Simulation summary

## Rb4Li2BiSb (No. 38), +3% [001] uniaxial strain
mTASK results
calculated lowest direct bandgap: 2.952 eV

## hexagonal Sb2Te (P-3m1)
HSE06+D3(BJ) results
average volume per atom: 29.6 A^3/atom

## Fr2ZnTe2 (Ibam)
r2SCAN results
length of lattice vector a: 8.014 angstrom
b: 15.59 angstrom
c-axis lattice parameter: 7.230 angstrom
density: 5.637 g/cm3
nearest-neighbor distance averaged over all atoms: 3.185 angstrom

## γ-Si3N4 (Fd-3m), +3% biaxial strain in the (111) plane
AM05 results
elastic strain energy: 35.02 meV per atom
avg. in-plane stress (+ = tension): 21.57 GPa

## CuGa2AsSeS (No. 20)
PET-MAD-S 1.6 (machine-learned potential) results
average volume per atom: 21.1 A^3/atom

## AgAuGa2Se4 (No. 82)
HSE06 results
conduction-band effective mass: 0.08 m_0

## W2CSe2 (No. 166)
rVV10 results
average DOS within approximately ±0.2 eV of the Fermi level: 0.401 states/eV per atom
c11: 125.0 GPa
c12: 126.8 GPa
c13: 27.31 GPa
c33: 62.20 GPa
c44: 8.28 GPa

## InGeBi (No. 8)
HSE06 results
heat of formation: 0.24 eV atom⁻¹

## Ba3Sc4O9 (No. 148)
PBEsol results
heat of formation: -3.33 eV atom⁻¹

## MgZn3Y2Si4 (Fmmm)
PBEsol results
heat of formation: -0.39 eV atom⁻¹

## Ba3Lu4O9 (R3)
PBEsol results
orientationally averaged electronic relative permittivity εr,∞: 4.402
polarization-averaged long-wavelength refractive index: 2.098
double refraction (ne − no): 0.039

## Sr3S2Se (No. 164)
PET-OMat-S (machine-learned potential) results
remark: without LO-TO splitting
highest-frequency Γ mode without LO–TO splitting: 247 cm-1